Computed values

Within DFT (r2SCAN), an O atom (bonded to 2 In and 2 Zn; 2.41 Å from the defect) at interstitial H (charge -1; as a hydroxyl; nearest metals Zn at 2.4 Å, Zn at 2.7 Å, In at 2.7 Å, In at 2.9 Å and In at 2.9 Å) in amorphous In-Ga-Zn oxide (In:Ga:Zn = 3:1:1) (remark: not checked against measurements; a learned potential made the glass; metals trap two of the electrons, and in HSE06 such forms are almost never as stable as charge +1; includes a lasting rearrangement of the glass; without the cell's charged background, about 0.2 eV higher per unit of positive charge; with the core hole its sign may differ) is found to have an initial-state O 1s binding-energy shift (relative to its element's mean in the defect-free film) of 0.21 eV and an initial-state O 1s binding-energy shift (relative to the same atom without the defect) of 0.23 eV.